Within r2SCAN+U, LiV$_{4}$O$_{5}$F$_{7}$ in #1 is found to have a shear modulus G of 55 GPa and a Young's modulus of 127 GPa. Within r2SCAN, Zr$_{4}$Ti$_{3}$ intermetallic in #176 is found to have a shear modulus G of 19 GPa and a Young's modulus of 53 GPa. Within r2SCAN, Sr$_{2}$BeN$_{2}$ (strontium beryllium nitride) in #139 is found to have a shear modulus G of 31 GPa and a Young's modulus of 81 GPa. CoNi$_{3}$Si$_{4}$ (cobalt nickel silicide) in #11 was studied in r2SCAN, where its shear modulus G equals 90 GPa and its Young's modulus equals 233 GPa. beta-bismuth arsenate was studied in r2SCAN, where its shear modulus G equals 43 GPa and its Young's modulus equals 117 GPa. ordered Mg$_{0.5}$Hg$_{0.5}$Se in #122 was studied in r2SCAN+rVV10, where its shear modulus G equals 15 GPa and its Young's modulus equals 40 GPa. CuGa$_{3}$P$_{2}$Se$_{2}$ in #115 was studied in r2SCAN+rVV10, where its shear modulus G equals 42 GPa and its Young's modulus equals 108 GPa. TaCoNi2 in Amm2 was studied in r2SCAN, where its shear modulus G equals 110 GPa and its Young's modulus equals 284 GPa.